Computed values

formula	system	method	remark	result
reaction MoCp(CO)2(NO)* → MoCp(CO)(NO)* + CO* on Mo(110) precovered with 4.6 H per nm²	slab area 1.75 × 10⁻¹⁴ cm² per cell	harmonic transition-state theory on rev-vdW-DF2	this method missed its lab check on clean surfaces' barriers; may be too fast, as any rise to the separated fragments isn't counted	decadic logarithm of the forward rate coefficient in s⁻¹ at 200 °C 7.3; decadic logarithm of the forward rate coefficient in s⁻¹ at 300 °C 8.4; decadic logarithm of the forward rate coefficient in s⁻¹ at 400 °C 9.1; log10(s_r) at 300 °C, with s_r the reactive sticking coefficient without blocking by the layer 0.0
elementary step cyclo[C(CH(CH₃)₂)CH₂CH₂CH(CH₃)CH₂CH₂]* -> cyclo[C(CH(CH₃)₂)CH₂CH₂CH(CH₃)CH₂CH]* + H* on the Ru(10-11) surface	-	harmonic transition-state theory on rev-vdW-DF2	this method missed its lab check on barriers	decadic logarithm of the forward rate coefficient in s⁻¹ at 200 °C 13.0; decadic logarithm of the forward rate coefficient in s⁻¹ at 300 °C 13.1; decadic logarithm of the forward rate coefficient in s⁻¹ at 400 °C 13.1; 300 °C reverse rate constant per site at unit coverages, log10(k/s⁻¹) 5.6
dissociation of adsorbed Mo(NH₂)I₄ into adsorbed Mo(NH)I₄ and H on Mo/N-terminated β-Mo₂N(001)	-	harmonic transition-state theory on RPBE//rev-vdW-DF2	-	decadic logarithm of the forward rate coefficient in s⁻¹ at 200 °C 2.2; decadic logarithm of the forward rate coefficient in s⁻¹ at 300 °C 4.2; decadic logarithm of the forward rate coefficient in s⁻¹ at 400 °C 5.6
the reaction SiBr* → Br* + Si* on Si-terminated hexagonal MoSi2(10-11)	-	harmonic transition-state theory on optB88-vdW//rev-vdW-DF2	the same calculation in rev-vdW-DF2 missed its lab check on barriers	decadic logarithm of the forward rate coefficient in s⁻¹ at 200 °C 6.6; decadic logarithm of the forward rate coefficient in s⁻¹ at 300 °C 7.6; decadic logarithm of the forward rate coefficient in s⁻¹ at 400 °C 8.3
Br atom transfer from adsorbed AlH₂Br to the Al-terminated Al₃Ta(110) surface, leaving AlH₂*	-	harmonic transition-state theory on rev-vdW-DF2	this method missed its lab check on barriers	decadic logarithm of the forward rate coefficient in s⁻¹ at 200 °C 7.0; decadic logarithm of the forward rate coefficient in s⁻¹ at 300 °C 8.0; decadic logarithm of the forward rate coefficient in s⁻¹ at 400 °C 8.8; 300 °C reverse rate constant per site at unit coverages, log10(k/s⁻¹) 11.2; common logarithm of the reaction probability per molecule striking the surface from the gas at 300 °C 0.0
reaction Ni(EtCp)2* + H* → Ni(EtCp)* + EtCpH* on Al/Ni-terminated NiAl(110)	EtCpH: 1-ethylcyclopentadiene	harmonic transition-state theory on rev-vdW-DF2	this method missed its lab check on barriers; the path may rise further; only an estimate, as no saddle converged	log10(k_f/s⁻¹) at 200 °C, per site at unit coverages 2.0; log10(k_f/s⁻¹) at 300 °C, per site at unit coverages 4.1; log10(k_f/s⁻¹) at 400 °C, per site at unit coverages 5.5; 300 °C reverse rate constant per site at unit coverages, log10(k/s⁻¹) -7.7
the reaction SiH2Cl2* → SiH2Cl* + Cl* on Si-terminated ZrSi2(021) (axes c < a < b)	-	harmonic transition-state theory on RPBE//rev-vdW-DF2	DFT didn't follow the whole path; the reactant is unbound in this method, so this means little	decadic logarithm of the forward rate coefficient in s⁻¹ at 200 °C 9.4; decadic logarithm of the forward rate coefficient in s⁻¹ at 300 °C 9.9; decadic logarithm of the forward rate coefficient in s⁻¹ at 400 °C 10.2
dissociation of adsorbed RhCl(PF₃)₂ into adsorbed Rh(PF₃)₂ and Cl on NH-precovered Rh(111) (5.7 NH per nm²)	slab area 1.57 × 10⁻¹⁴ cm² per cell	harmonic transition-state theory on rev-vdW-DF2	this method missed its lab check on clean surfaces' barriers; may be too fast, as any rise to the separated fragments isn't counted	decadic logarithm of the forward rate coefficient in s⁻¹ at 200 °C 8.4; decadic logarithm of the forward rate coefficient in s⁻¹ at 300 °C 9.2; decadic logarithm of the forward rate coefficient in s⁻¹ at 400 °C 9.7; log10(s_r) at 300 °C, with s_r the reactive sticking coefficient without blocking by the layer 0.0
CH₃CHCH₃* -> CH₃CHCH₂* + H* on γ-TiAl(110) with Al termination	-	harmonic transition-state theory on RPBE//rev-vdW-DF2	-	decadic logarithm of the forward rate coefficient in s⁻¹ at 200 °C 2.1; decadic logarithm of the forward rate coefficient in s⁻¹ at 300 °C 4.0; decadic logarithm of the forward rate coefficient in s⁻¹ at 400 °C 5.3; 300 °C reverse rate constant per site at unit coverages, log10(k/s⁻¹) 3.0
decomposition of surface-bound SiClCH₃ to surface-bound CH₃ and SiCl on silicon-terminated Mo₃Si(110)	-	harmonic transition-state theory on r2SCAN+rVV10//rev-vdW-DF2	the same calculation in rev-vdW-DF2 missed its lab check on barriers	decadic logarithm of the forward rate coefficient in s⁻¹ at 200 °C -1.0; decadic logarithm of the forward rate coefficient in s⁻¹ at 300 °C 1.4; decadic logarithm of the forward rate coefficient in s⁻¹ at 400 °C 3.0; 300 °C reverse rate constant per site at unit coverages, log10(k/s⁻¹) 2.4
*BH₃ → *BH₂ + *H over Co(0001)	-	harmonic transition-state theory on optB88-vdW//rev-vdW-DF2	the same calculation in rev-vdW-DF2 missed its lab check on barriers	decadic logarithm of the forward rate coefficient in s⁻¹ at 200 °C 10.6; decadic logarithm of the forward rate coefficient in s⁻¹ at 300 °C 11.1; decadic logarithm of the forward rate coefficient in s⁻¹ at 400 °C 11.5; 300 °C reverse rate constant per site at unit coverages, log10(k/s⁻¹) 10.7; common logarithm of the reaction probability per molecule striking the surface from the gas at 300 °C 0.0
the reaction COOH* → CO2* + H* on Si-terminated tetragonal WSi2(112)	-	harmonic transition-state theory on RPBE//rev-vdW-DF2	-	decadic logarithm of the forward rate coefficient in s⁻¹ at 200 °C 12.7; decadic logarithm of the forward rate coefficient in s⁻¹ at 300 °C 12.8; decadic logarithm of the forward rate coefficient in s⁻¹ at 400 °C 12.9; 300 °C reverse rate constant per site at unit coverages, log10(k/s⁻¹) 4.6
dissociation of adsorbed RhI₂ into adsorbed RhI and an adsorbed I atom on Si-terminated MnP-type RhSi(011) (axes b < a < c)	-	harmonic transition-state theory on optB88-vdW//rev-vdW-DF2	the same calculation in rev-vdW-DF2 missed its lab check on barriers	decadic logarithm of the forward rate coefficient in s⁻¹ at 200 °C 9.0; decadic logarithm of the forward rate coefficient in s⁻¹ at 300 °C 9.6; decadic logarithm of the forward rate coefficient in s⁻¹ at 400 °C 10.0; 300 °C reverse rate constant per site at unit coverages, log10(k/s⁻¹) 11.9
reaction H2* → 2 H* on Ni/Si-terminated NiSi(111) precovered with 5.2 H per nm²	slab area 1.16 × 10⁻¹⁴ cm² per cell	harmonic transition-state theory on r2SCAN+rVV10//rev-vdW-DF2	the same calculation in rev-vdW-DF2 missed its lab check on clean surfaces' barriers; the layer rearranges into a higher form than its reference, and a lower one may exist; the search may have missed a lower arrangement of the layer	decadic logarithm of the forward rate coefficient in s⁻¹ at 200 °C 8.1; decadic logarithm of the forward rate coefficient in s⁻¹ at 300 °C 9.1; decadic logarithm of the forward rate coefficient in s⁻¹ at 400 °C 9.7; 300 °C reverse rate constant per site at unit coverages, log10(k/s⁻¹) 9.7; log10(s_r) at 300 °C, with s_r the reactive sticking coefficient without blocking by the layer -4.7
the reaction cyclo[CH2CH2CH2CH2CH2CH2CH2CH]* → cyclo[CH2CH2CH2CH2CH2CH2CHCH]* + H* on Si-terminated IrSi(011) (axes b < a < c)	-	harmonic transition-state theory on RPBE//rev-vdW-DF2	-	decadic logarithm of the forward rate coefficient in s⁻¹ at 200 °C 2.8; decadic logarithm of the forward rate coefficient in s⁻¹ at 300 °C 4.6; decadic logarithm of the forward rate coefficient in s⁻¹ at 400 °C 5.9; 300 °C reverse rate constant per site at unit coverages, log10(k/s⁻¹) 8.1
loss of one H atom from adsorbed Ti(NH₃)Cl₂ to the N/Ti-terminated TiN(100) surface, leaving Ti(NH₂)Cl₂* and H*	-	harmonic transition-state theory on r2SCAN+rVV10//rev-vdW-DF2	the same calculation in rev-vdW-DF2 missed its lab check on barriers	decadic logarithm of the forward rate coefficient in s⁻¹ at 200 °C 6.2; decadic logarithm of the forward rate coefficient in s⁻¹ at 300 °C 7.3; decadic logarithm of the forward rate coefficient in s⁻¹ at 400 °C 8.0; 300 °C reverse rate constant per site at unit coverages, log10(k/s⁻¹) 2.3